Within OFR2, cubic AlNi4Sb in F-43m (remark: doubtful: it includes the strain energy of another functional's geometry) is found to have a formation energy of -0.1 eV per atom.